1. substitutional Ag on the W site in amorphous W$_{36}$Si$_{14}$N$_{50}$, averaged over sites: r2SCAN (remark: not checked against measurements; a learned potential made the glass; some hops end in hardly any well; some hops differ from the host atom's; only 1 site gave a value; sites were chosen for an easy hop of the host's atom) excess activation energy of vacancy-mediated hopping over W's own (hop barrier difference less vacancy binding) -1.13 eV